Simulation summary

ScLiSn (F-43m), neutral Sc vacancy, 24-atom cell, from the pure elements; TPSS (remark: doubtful: it includes the strain energy of another functional's geometry); formation enthalpy: 0.57 eV
ZnMg2O3 (P-3m1), neutral O vacancy (V_O) (next to 3 Mg and 3 Zn), +1.2% biaxial strain in the (0001) plane (cubic {111}), 24-atom supercell, referenced to the pure elements; GGA-PBE; formation enthalpy: 5.02 eV
Ga5PAs4 (Cm), neutral As on the Ga site (As_Ga) (site 4 of 5), relative to the pure elements, supercell of 30 atoms; SevenNet-l3i5 (machine-learned potential); formation enthalpy: 1.16 eV
B20 RhSi (P213), neutral Si vacancy, 32-atom cell, Si-rich; GGA-PBEsol (remark: doubtful: it includes the strain energy of another functional's geometry); formation enthalpy: 2.40 eV